DFT results

PBEsol predicts that a 2D form of ScSb<sub>3</sub>Se<sub>4</sub>Te<sub>2</sub> has a reciprocal of the direction-averaged inverse hole effective mass of 0.582 m0.

HSE06 gives Pt<sub>8</sub>CuAg (No. 83) (remark: doubtful: it includes the strain energy of another functional's geometry) a heat of formation of -0.05 eV atom⁻¹.